Q: What does HSE12+SOC give for a (100)-oriented surface of Rb2MgClBr3 [Immm] (7.5 Å thick layer) (remark: doubtful: it includes the strain energy of another functional's geometry)?
A: The surface energy is 0.2 J/m2.